First-principles data

Q: What does r2SCAN ΔSCF on r2SCAN+rVV10 geometries give for a C atom (bonded to 2 H and C, and to Ti of the surface; one of 2 alike) of intact adsorbed C2H4 on pristine TiN(100) (areal coverage of 0.86 per square nanometer) (remark: not checked against measurements)?
A: The core-level C 1s binding-energy shift (relative to C bonded to 2 H and C in gaseous C2H4, after adding the adsorbate-free surface's work function) is -3.45 eV, the initial-state part of the C 1s shift (relative to C bonded to 2 H and C in gaseous C2H4, after adding the adsorbate-free surface's work function) is 0.47 eV and the final-state (screening) part of the C 1s shift (relative to C bonded to 2 H and C in gaseous C2H4, after adding the adsorbate-free surface's work function) is -3.92 eV.

Q: What does RPBE ΔSCF on r2SCAN+rVV10 geometries give for a C atom (bonded to H, 2 C and Hf, and to Ru of the surface) of intact adsorbed HfCp2Cl2 on clean Ru(0001) (areal coverage of 0.99 per square nanometer) (remark: not checked against measurements; at best metastable, as a reacted form is lower)?
A: The core-level C 1s binding-energy shift (relative to C bonded to H, 2 C and Hf in gaseous HfCp2Cl2, after adding the adsorbate-free surface's work function) is -0.95 eV.

Q: What does PBEsol ΔSCF on r2SCAN+rVV10 geometries give for a C atom (in C12H29HfN3; bonded to 3 H and C; one of 6 alike) of the adsorbed product of the step O-Hf(NEt2)3* + H → O-Hf(NEt2)2(NEtCHMe)* + H2 (earlier: Hf(NEt2)4 binds at O-H and loses NEt2 as HNEt2) on silanol-terminated SiO₂ (α-cristobalite, (101) face) with 4.9 single ≡Si–OH sites per nm² (areal coverage of 0.61 per square nanometer) (remark: not checked against measurements; the product may have lower forms)?
A: The core-level C 1s binding-energy shift (relative to C bonded to 3 H and C in gaseous Hf(NEt2)4) is -0.05 eV.

Q: What does RPBE ΔSCF on r2SCAN+rVV10 geometries give for a C atom (bonded to 3 H and C) of intact adsorbed acetic acid on clean Rh(111) (areal coverage of 1.01 per square nanometer) (remark: not checked against measurements; the hole is probably overscreened in this small cell; a charge-transfer final state, so the main line may lie higher)?
A: The core-level C 1s binding-energy shift (relative to C bonded to 3 H and C in gaseous AcOH, after adding the adsorbate-free surface's work function) is -0.64 eV.